Calculated properties

Mg2Rh3In [No. 65] was studied in PET-OMat-S (machine-learned potential), where its Hill shear modulus equals 63.75 GPa, its E_Hill equals 163.7 GPa, its Poisson's ratio (Voigt–Reuss–Hill average) equals 0.284, its longitudinal sound velocity vl (polycrystalline) equals 5.054 km/s, its transverse acoustic velocity vT in polycrystalline form equals 2.778 km/s and its Debye temperature derived from elastic moduli equals 367.2 K.
Within MACE-MPA-0+D3(BJ) (machine-learned potential), Cd5ZnS5Se [No. 8] is found to have a Hill shear modulus of 14.55 GPa, an E_Hill of 40.22 GPa and a Poisson's ratio (Voigt–Reuss–Hill average) of 0.382.